Simulation summary

Au2SiSb in R-3m / DFT (r2SCAN) / abs. cross section per particle volume (small sphere in water, 400–700 nm): 7.2 μm²/μm³ / abs. cross section per particle volume (small sphere in water, 700–1350 nm): 1.7 μm²/μm³